Calculated properties

Calculations on the reaction Mo(C6H6)2* → Mo(cyclo[CCHCHCHCHCH])(C6H6)* + H* on Mo(110) precovered with 4.6 O per nm² (supercell area of 1.75 nm²) with harmonic transition-state theory on rev-vdW-DF2 (remark: this method missed its lab check on clean surfaces' barriers; may be too fast, as any rise to the separated fragments isn't counted) yield a log10 of the forward rate constant in s⁻¹ (200 °C) of 7.0, a log10 of the forward rate constant in s⁻¹ (300 °C) of 8.1 and a log10 of the forward rate constant in s⁻¹ (400 °C) of 8.9.
Calculations on CoH* → Co* + H* on Si-terminated CoSi$_{2}$(111) with harmonic transition-state theory on r2SCAN+rVV10//rev-vdW-DF2 (remark: the same calculation in rev-vdW-DF2 missed its lab check on barriers) yield a log10 of the forward rate constant in s⁻¹ (200 °C) of 13.0, a log10 of the forward rate constant in s⁻¹ (300 °C) of 13.1, a log10 of the forward rate constant in s⁻¹ (400 °C) of 13.1 and a log10 of the backward rate constant in s⁻¹ (300 °C, per site at unit coverages) of 10.1.
Calculations on the reaction Al(CH3)* → Al* + CH3* on Al-terminated RuAl(100) with harmonic transition-state theory on rev-vdW-DF2 (remark: this method missed its lab check on barriers) yield a log10 of the forward rate constant in s⁻¹ (200 °C) of 10.7, a log10 of the forward rate constant in s⁻¹ (300 °C) of 11.0, a log10 of the forward rate constant in s⁻¹ (400 °C) of 11.3 and a log10 of the backward rate constant in s⁻¹ (300 °C, per site at unit coverages) of 8.8.
With harmonic transition-state theory on optB88-vdW//rev-vdW-DF2, we obtain for the reaction Al(hfac)* → Al* + hfac* on Rh(111) (hfac: hexafluoroacetylacetonate) (remark: the same calculation in rev-vdW-DF2 missed its lab check on barriers) a log10 of the forward rate constant in s⁻¹ (200 °C) of -2.8, a log10 of the forward rate constant in s⁻¹ (300 °C) of 0.0, a log10 of the forward rate constant in s⁻¹ (400 °C) of 2.0 and a log10 of the backward rate constant in s⁻¹ (300 °C, per site at unit coverages) of 10.8.
Calculations on the reaction Mo((CH3)3CN)2(N(CH3)2)2* → Mo((CH3)3CN)(N(CH3)2)2* + (CH3)3CN* on Mo/N-terminated β-Mo2N(001) with harmonic transition-state theory on RPBE//rev-vdW-DF2 (remark: the program warned about an electronic state) yield a log10 of the forward rate constant in s⁻¹ (200 °C) of 1.6, a log10 of the forward rate constant in s⁻¹ (300 °C) of 3.6, a log10 of the forward rate constant in s⁻¹ (400 °C) of 5.1, a log10 of the backward rate constant in s⁻¹ (300 °C, per site at unit coverages) of -0.7 and a log10 of the reaction probability per collision from the gas (300 °C) of -13.8.
With harmonic transition-state theory on rev-vdW-DF2, we obtain for CH$_{3}$CNHCH$_{2}$(ads) → CH$_{3}$CNHCH(ads) + H(ads) on the Ir(111) surface (remark: this method missed its lab check on barriers) a log10 of the forward rate constant in s⁻¹ (200 °C) of 8.7, a log10 of the forward rate constant in s⁻¹ (300 °C) of 9.4, a log10 of the forward rate constant in s⁻¹ (400 °C) of 9.9 and a log10 of the backward rate constant in s⁻¹ (300 °C, per site at unit coverages) of 6.6.
Calculations on the reaction PhEt* → cyclo[C(CHCH3)CHCHCHCHCH]* + H* on Ru(0001) (PhEt: ethylbenzene) with harmonic transition-state theory on rev-vdW-DF2 (remark: this method missed its lab check on barriers) yield a log10 of the forward rate constant in s⁻¹ (200 °C) of 11.7, a log10 of the forward rate constant in s⁻¹ (300 °C) of 11.9, a log10 of the forward rate constant in s⁻¹ (400 °C) of 12.0, a log10 of the backward rate constant in s⁻¹ (300 °C, per site at unit coverages) of 6.3 and a log10 of the reaction probability per collision from the gas (300 °C) of 0.0.
Calculations on the reaction ScCl2* + H* → ScCl* + HCl* on Al/Sc-terminated Al3Sc(111) with harmonic transition-state theory on optB88-vdW//rev-vdW-DF2 (remark: the same calculation in rev-vdW-DF2 missed its lab check on barriers; only an estimate, as no saddle converged) yield a log10 of the forward rate constant in s⁻¹ (200 °C, per site at unit coverages) of -16.4, a log10 of the forward rate constant in s⁻¹ (300 °C, per site at unit coverages) of -10.9, a log10 of the forward rate constant in s⁻¹ (400 °C, per site at unit coverages) of -7.1 and a log10 of the backward rate constant in s⁻¹ (300 °C, per site at unit coverages) of 11.5.
Calculations on the reaction cyclo[CCHCHCHCH]* → CHCHCHCHC* on Al/Ni-terminated NiAl(110) with harmonic transition-state theory on r2SCAN+rVV10//rev-vdW-DF2 (remark: the same calculation in rev-vdW-DF2 missed its lab check on barriers) yield a log10 of the forward rate constant in s⁻¹ (200 °C) of 1.0, a log10 of the forward rate constant in s⁻¹ (300 °C) of 3.1, a log10 of the forward rate constant in s⁻¹ (400 °C) of 4.5 and a log10 of the backward rate constant in s⁻¹ (300 °C) of 3.5.
With harmonic transition-state theory on rev-vdW-DF2, we obtain for the elementary step CH$_{2}$C* + O* → CHC* + OH* on Co(0001) (remark: this method missed its lab check on barriers) a log10 of the forward rate constant in s⁻¹ (200 °C, per site at unit coverages) of 0.1, a log10 of the forward rate constant in s⁻¹ (300 °C, per site at unit coverages) of 2.4, a log10 of the forward rate constant in s⁻¹ (400 °C, per site at unit coverages) of 4.0 and a log10 of the backward rate constant in s⁻¹ (300 °C, per site at unit coverages) of 2.9.
With harmonic transition-state theory on rev-vdW-DF2, we obtain for the decomposition step of surface-bound cyclic CH$_{2}$CH$_{2}$CH$_{2}$CH$_{2}$CH$_{2}$ to cyclic CH$_{2}$CH$_{2}$CH$_{2}$CH$_{2}$CH plus adsorbed H on Hf/N-terminated HfN(100) (remark: this method missed its lab check on barriers; the program warned about an electronic state) a log10 of the forward rate constant in s⁻¹ (200 °C) of 0.1, a log10 of the forward rate constant in s⁻¹ (300 °C) of 2.2, a log10 of the forward rate constant in s⁻¹ (400 °C) of 3.7, a log10 of the backward rate constant in s⁻¹ (300 °C, per site at unit coverages) of -0.1 and a log10 of the reaction probability per collision from the gas (300 °C) of -9.7.
With harmonic transition-state theory on RPBE//rev-vdW-DF2, we obtain for MoO$_{2}$Cl(a) → MoO$_{2}$(a) + Cl(a) on the Si-terminated (110) face of Mo$_{5}$Si$_{3}$ (remark: the saddle is mainly another motion than the bond's breaking) a log10 of the forward rate constant in s⁻¹ (200 °C) of 7.6, a log10 of the forward rate constant in s⁻¹ (300 °C) of 8.6, a log10 of the forward rate constant in s⁻¹ (400 °C) of 9.3 and a log10 of the backward rate constant in s⁻¹ (300 °C, per site at unit coverages) of 4.9.